With r2SCAN+rVV10, we obtain for a polar Pca2_1 Hf0.5Zr0.5O2(001) slab between the O faces of two IrO2(100) electrodes shorted together (8 cation planes thick, ordered alloy, rutile IrO2 strained to fit the film, abrupt single-domain model, polarization counted from cubic fluorite, with 1/2 O added for each outermost cation at its top interface, polarized toward the top interface, reached by spontaneous reversal from the opposite polarity, planes counted from the interface that the polarization points away from) (remark: not checked against measurements) a N(EF) in cation plane 1 of 0.051 per eV per cation, a N(EF) in cation plane 2 of 0.0036 per eV per cation, a N(EF) in cation plane 3 of 0.00041 per eV per cation, a N(EF) in cation plane 4 of 3.4e-05 per eV per cation, a N(EF) in cation plane 5 of 2e-05 per eV per cation and a N(EF) in cation plane 6 of 0.00021 per eV per cation.